compound, system, theory, remark, result
"amorphous multicomponent oxide with In, Ga and Zn cations in a mole ratio of 1:1:4", "Zn atom (bonded to 4 O and 1 H; to 4 O without the defect; 1.79 Å from the defect) at an O vacancy with one H 4.2 Å away (charge -1; as H on metal; the missing O was bonded to 1 In and 3 Zn; the metals nearest to the vacant site are Ga at 1.5 Å, In at 1.8 Å, Zn at 2.5 Å, Zn at 2.6 Å and Zn at 3.3 Å)", HSE06 on r2SCAN geometries, "such values missed their lab check; a learned potential made the glass; metals trap two of the electrons, and in HSE06 such forms are almost never as stable as charge +1", quadrupole coupling C_Q of ⁶⁷Zn 13.7 MHz
amorphous In-Ga-Zn oxide (In:Ga:Zn = 1:3:6), "Zn atom (bonded to 4 O at 1.90 to 2.06 Å), defect-free, quenched sample 7", HSE06 on r2SCAN geometries, such values missed their lab check; a learned potential made the glass, quadrupole coupling C_Q of ⁶⁷Zn 25.6 MHz
"amorphous multicomponent oxide with In, Ga and Zn cations in a mole ratio of 10:1:1", "Zn atom (bonded to 4 O; 3.82 Å from the defect) at an O vacancy holding two H (charge +2; as one H on metal and a hydroxyl; the missing O was bonded to 3 In and 1 Ga; nearest metals Ga at 1.8 Å, In at 2.2 Å, In at 2.5 Å, In at 2.8 Å and In at 3.6 Å)", LAK on r2SCAN geometries, such values missed their lab check; a learned potential made the glass; includes a lasting rearrangement of the glass, quadrupole coupling C_Q of ⁶⁷Zn 27.2 MHz
amorphous In-Ga-Zn oxide (In:Ga:Zn = 2:1:3), "Zn atom (bonded to 5 O; 3.33 Å from the defect) at an O vacancy (charge 0; the missing O was bonded to 1 In, 1 Ga and 2 Zn; nearest metals Zn at 1.6 Å, Zn at 1.6 Å, In at 2.0 Å, Ga at 2.3 Å and Zn at 3.3 Å)", r2SCAN, such values missed their lab check; a learned potential made the glass, quadrupole coupling C_Q of ⁶⁷Zn 15.6 MHz; field-gradient asymmetry η 0.62
In-Zn-O in the amorphous phase (In:Zn at. ratio 2:1), "Zn atom (bonded to 4 O at 1.91 to 2.18 Å), quenched, defect-free, sample ID 5", HSE06 on r2SCAN geometries, such values missed their lab check; a learned potential made the glass, quadrupole coupling C_Q of ⁶⁷Zn 28.5 MHz
amorphous In-Zn oxide (In:Zn = 1:5), "Zn atom (bonded to 4 O; 3.45 Å from the defect) at an O vacancy holding two H (charge +2; as one H on metal and a hydroxyl; the missing O was bonded to 4 Zn; nearest metals Zn at 1.9 Å, Zn at 2.0 Å, Zn at 2.2 Å, Zn at 2.4 Å and Zn at 2.7 Å)", r2SCAN, "such values missed their lab check; a learned potential made the glass; the sign means little, as η is near 1", quadrupole coupling C_Q of ⁶⁷Zn 21.7 MHz; field-gradient asymmetry η 0.97
amorphous Ga-Zn oxide (Ga:Zn = 1:5), "Zn atom (bonded to 4 O; 3.50 Å from the defect) at an O vacancy holding two H (charge +2; as one H on metal and a hydroxyl; the missing O was bonded to 4 Zn; nearest metals Zn at 1.9 Å, Zn at 2.0 Å, Zn at 2.4 Å, Zn at 2.7 Å and Zn at 3.5 Å)", r2SCAN, "such values missed their lab check; a learned potential made the glass; the sign means little, as η is near 1", quadrupole coupling C_Q of ⁶⁷Zn -13.9 MHz; field-gradient asymmetry η 0.91
Ga-Zn-O in the amorphous phase (Ga:Zn at. ratio 1:1), "Zn atom (bonded to 4 O; 3.99 Å from the defect) at an O vacancy (charge 0; the missing O was bonded to 2 Ga and 1 Zn; nearest metals Ga at 1.6 Å, Zn at 1.7 Å, Ga at 2.8 Å, Zn at 3.0 Å and Ga at 3.2 Å)", r2SCAN, such values missed their lab check; a learned potential made the glass, quadrupole coupling C_Q of ⁶⁷Zn 35.5 MHz; field-gradient asymmetry η 0.03
Ga-Zn-O in the amorphous phase (Ga:Zn at. ratio 1:2), "Zn atom (with a share of the trapped electrons; neighbours O at 1.98, 2.10 and 2.16 Å; nearest metal Zn at 2.37 Å; 3.68 Å from the defect) at interstitial H (charge -1; as a hydroxyl; nearest metals Ga at 2.3 Å, Zn at 2.4 Å, Ga at 2.6 Å, Ga at 2.7 Å and Zn at 2.8 Å)", r2SCAN, "such values missed their lab check; a learned potential made the glass; it may ionize in a larger cell; metals trap two of the electrons, and in HSE06 such forms are almost never as stable as charge +1", quadrupole coupling C_Q of ⁶⁷Zn -20.9 MHz; field-gradient asymmetry η 0.63
amorphous In-Zn oxide (In:Zn = 1:3), "Zn atom (bonded to 4 O; 3.42 Å from the defect) at an O vacancy (charge 0; the missing O was bonded to 2 In and 1 Zn; nearest metals In at 2.0 Å, In at 2.1 Å, Zn at 2.6 Å, Zn at 2.8 Å and Zn at 3.4 Å)", HSE06 on r2SCAN geometries, such values missed their lab check; a learned potential made the glass; it may ionize in a larger cell, quadrupole coupling C_Q of ⁶⁷Zn 18.3 MHz
a-InGaZnO4 at a low density of 5.53 g/cm³, "Zn atom (bonded to 4 O; 3.34 Å from the defect) at an O vacancy holding one H (charge -1; as H on metal; the missing O was bonded to 1 Ga and 2 Zn; nearest metals Zn at 1.2 Å, Zn at 1.8 Å, Ga at 1.9 Å, Zn at 3.3 Å and Ga at 3.8 Å)", LAK on r2SCAN geometries, "such values missed their lab check; a learned potential made the glass; it may ionize in a larger cell; metals trap two of the electrons, and in HSE06 such forms are almost never as stable as charge +1", quadrupole coupling C_Q of ⁶⁷Zn -28.3 MHz
"amorphous multicomponent oxide with In, Ga and Zn cations in a mole ratio of 4:2:3", "Zn atom (bonded to 4 O; 3.75 Å from the defect) at interstitial H (charge -1; as H on metal; nearest metals Zn at 1.6 Å, In at 2.0 Å, Zn at 2.7 Å, Zn at 2.8 Å and Zn at 3.1 Å)", HSE06 on r2SCAN geometries, such values missed their lab check; a learned potential made the glass; usually not the lowest form at this charge; includes a lasting rearrangement of the glass, quadrupole coupling C_Q of ⁶⁷Zn 15.5 MHz
"amorphous multicomponent oxide with In, Ga and Zn cations in a mole ratio of 3:2:1", "Zn atom (bonded to 5 O; 3.16 Å from the defect) at interstitial H (charge +1; as a hydroxyl; nearest metals Ga at 2.5 Å, In at 2.6 Å, In at 2.7 Å, In at 2.8 Å and In at 2.8 Å)", HSE06 on r2SCAN geometries, "such values missed their lab check; a learned potential made the glass; the sign means little, as η is near 1", quadrupole coupling C_Q of ⁶⁷Zn -14.5 MHz
Ga-Zn-O in the amorphous phase (Ga:Zn at. ratio 2:1), "Zn atom (bonded to 4 O; 3.06 Å from the defect) at interstitial H (charge +1; as a hydroxyl; nearest metals Zn at 2.4 Å, Ga at 2.4 Å, Ga at 2.5 Å, Zn at 2.6 Å and Ga at 2.7 Å)", r2SCAN, such values missed their lab check; a learned potential made the glass, quadrupole coupling C_Q of ⁶⁷Zn -9.8 MHz; field-gradient asymmetry η 0.59
In-Zn-O in the amorphous phase (In:Zn at. ratio 1:2), "Zn atom (bonded to 4 O; 3.55 Å from the defect) at two interstitial H from a split H2 (charge 0; as one H on metal and a hydroxyl; the metals nearest to either H are Zn at 1.6 Å, Zn at 2.4 Å, Zn at 2.4 Å, Zn at 2.5 Å and In at 2.6 Å)", HSE06 on r2SCAN geometries, such values missed their lab check; a learned potential made the glass, quadrupole coupling C_Q of ⁶⁷Zn 41.9 MHz
amorphous In-Ga-Zn oxide (In:Ga:Zn = 3:1:1), "Zn atom (neighbours O at 2.11, 2.14, 2.15, 2.23 and 2.26 Å; H at 1.80 Å; nearest metal Zn at 3.10 Å; 1.8 Å from the defect) at an O vacancy holding one H (charge -1; as H on metal; the missing O was bonded to 2 In, 1 Ga and 1 Zn; nearest metals Zn at 2.0 Å, Ga at 2.1 Å, In at 2.3 Å, In at 2.5 Å and In at 3.2 Å)", r2SCAN, "such values missed their lab check; a learned potential made the glass; it may ionize in a larger cell; metals trap two of the electrons, and in HSE06 such forms are almost never as stable as charge +1", quadrupole coupling C_Q of ⁶⁷Zn -7.9 MHz; field-gradient asymmetry η 0.66
"amorphous multicomponent oxide with In, Ga and Zn cations in a mole ratio of 1:4:1", "Zn atom (bonded to 5 O at 2.02 to 2.14 Å), quenched, defect-free, sample ID 5", r2SCAN, such values missed their lab check; a learned potential made the glass, quadrupole coupling C_Q of ⁶⁷Zn 17.6 MHz; field-gradient asymmetry η 0.68
"amorphous multicomponent oxide with In, Ga and Zn cations in a mole ratio of 2:1:1", "Zn atom (bonded to 4 O; 3.31 Å from the defect) at interstitial H (charge -1; as H on metal; nearest metals In at 1.8 Å, In at 2.1 Å, In at 2.8 Å, Ga at 3.1 Å and In at 3.2 Å)", r2SCAN, such values missed their lab check; a learned potential made the glass; usually not the lowest form at this charge, quadrupole coupling C_Q of ⁶⁷Zn 38.9 MHz; field-gradient asymmetry η 0.18
"amorphous multicomponent oxide with In, Ga and Zn cations in a mole ratio of 1:2:1", "Zn atom (bonded to 4 O and 1 H; to 4 O without the defect; 1.99 Å from the defect) at an O vacancy holding one H (charge +1; as H on metal; the missing O was bonded to 2 Ga and 1 Zn; nearest metals Ga at 1.7 Å, Zn at 2.2 Å, Ga at 2.9 Å, Ga at 3.0 Å and Zn at 3.3 Å)", LAK on r2SCAN geometries, such values missed their lab check; a learned potential made the glass; includes a lasting rearrangement of the glass, quadrupole coupling C_Q of ⁶⁷Zn -26.5 MHz
"amorphous multicomponent oxide with In, Ga and Zn cations in a mole ratio of 5:1:3", "Zn atom (bonded to 5 O; to 4 O without the defect; 2.77 Å from the defect) at interstitial H (charge -1; as a hydroxyl; nearest metals Ga at 2.3 Å, Zn at 2.4 Å, In at 2.7 Å, Zn at 2.8 Å and In at 2.9 Å)", r2SCAN, "such values missed their lab check; a learned potential made the glass; it may ionize in a larger cell; metals trap two of the electrons, and in HSE06 such forms are almost never as stable as charge +1; includes a lasting rearrangement of the glass", quadrupole coupling C_Q of ⁶⁷Zn 27.7 MHz; field-gradient asymmetry η 0.83
In-Zn-O in the amorphous phase (In:Zn at. ratio 1:1), "Zn atom (bonded to 5 O at 2.00 to 2.32 Å), quenched, defect-free, sample ID 6", r2SCAN, such values missed their lab check; a learned potential made the glass, quadrupole coupling C_Q of ⁶⁷Zn -17.6 MHz; field-gradient asymmetry η 0.47
amorphous In-Ga-Zn oxide (In:Ga:Zn = 2:3:1), "Zn atom (bonded to 4 O at 1.93 to 1.99 Å), defect-free, quenched sample 4", r2SCAN, such values missed their lab check; a learned potential made the glass, quadrupole coupling C_Q of ⁶⁷Zn -13.7 MHz; field-gradient asymmetry η 0.42
"amorphous multicomponent oxide with In, Ga and Zn cations in a mole ratio of 5:1:6", "Zn atom (bonded to 4 O; to 5 O without the defect; 2.58 Å from the defect) at interstitial H (charge -1; as a hydroxyl; nearest metals Ga at 2.4 Å, In at 2.5 Å, Ga at 2.5 Å, Zn at 2.6 Å and Zn at 2.6 Å)", r2SCAN, "such values missed their lab check; a learned potential made the glass; it may ionize in a larger cell; metals trap two of the electrons, and in HSE06 such forms are almost never as stable as charge +1; includes a lasting rearrangement of the glass", quadrupole coupling C_Q of ⁶⁷Zn 14.1 MHz; field-gradient asymmetry η 0.89